First-principles data

When a Ga atom (bonded to 3 O; to 4 O without the defect; 1.80 Å from the defect) at an O vacancy (charge 0; the missing O was bonded to 2 Ga and 1 Zn; nearest metals Zn at 1.6 Å, Ga at 1.8 Å, Ga at 1.8 Å, Zn at 3.2 Å and In at 3.4 Å) in InGaZnO₄ (amorphous, quench rate = 270 K/ps) is calculated with HSE06 on r2SCAN geometries (remark: such values missed their lab check; a learned potential made the glass), the ⁷¹Ga C_Q is 15.8 MHz.